DFT results

With r2SCAN+U, we obtain for O3-sodium cobalt oxide a bulk elastic modulus of 159 GPa.

With r2SCAN meta-GGA, we obtain for trigonal Hf₅As₄ in P3̄m1, no. 164 a bulk elastic modulus of 128 GPa.

Calculations on rhombohedral Mg₂Pt₃O₁₀H₄ in R3̄, no. 148 with r2SCAN meta-GGA yield a bulk elastic modulus of 48 GPa.

Calculations on Ti3O4 in Pmmm with r2SCAN+U yield a bulk elastic modulus of 172 GPa.

With r2SCAN meta-GGA, we obtain for Ca2PbSnSi2O10 in P-1 a bulk elastic modulus of 117 GPa.

With r2SCAN meta-GGA, we obtain for rhombohedral Cu₃S₂ in R32, no. 155 a bulk elastic modulus of 88 GPa.

With DFT-LDA, we obtain for orthorhombic Pt₃Ge₂ in Pnma, no. 62 a bulk elastic modulus of 205 GPa.

Calculations on triclinic P₂S₇ in P1̄, no. 2 with r2SCAN+D4 yield a bulk elastic modulus of 12 GPa.

Calculations on rhombohedral CaZnC₂O₆ in R3̄, no. 148 with r2SCAN meta-GGA yield a bulk elastic modulus of 106 GPa.

Calculations on monoclinic WTiNaRb₄O₃F₉ in Pm, no. 6 with r2SCAN meta-GGA yield a bulk elastic modulus of 32 GPa.

With r2SCAN meta-GGA, we obtain for rhombohedral Ti₃MnTe₆ in R3̄, no. 148 a bulk elastic modulus of 40 GPa.

With r2SCAN meta-GGA, we obtain for Mn4AlN5 in R-3m a bulk elastic modulus of 209 GPa.

With r2SCAN meta-GGA, we obtain for cubic Ga₂Zn₆Ni₅ in I4̄3m, no. 217 a bulk elastic modulus of 149 GPa.

Calculations on monoclinic WTi₄C₄N in C2/m, no. 12 with r2SCAN meta-GGA yield a bulk elastic modulus of 296 GPa.

With r2SCAN meta-GGA, we obtain for TcAlSi in I4mm a bulk elastic modulus of 206 GPa.

With r2SCAN meta-GGA, we obtain for Sc4GaS2 in Cmcm a bulk elastic modulus of 91 GPa.